First-principles data

formula; system; functional; remark; result
gas-phase reaction SiH2Br2 → SiH2Br + Br; -; a collision-limit estimate on r2SCAN-D4//PBE0-D3(BJ) with Lindemann falloff; not checked against measurements; upper-limit log10 k (k in s⁻¹) at 300 °C with 100 Pa of N2 as bath gas -19.3
hydroxylated MgO(111) (13.1 bridging OH/nm²); "C atom (in C5H5Mg; bonded to H, 2 C and Mg; one of 5 alike) of the adsorbed product of the step O-H* + MgCp2 → O-Mg(C5H5)* + CpH, adsorbate coverage of 1.09 per nm²"; PBEsol ΔSCF on r2SCAN+rVV10 geometries; "not checked against measurements; the product may have lower forms"; C 1s BE shift from Cp2Mg vapor (reference atom: C bonded to H, 2 C and Mg) -2.62 eV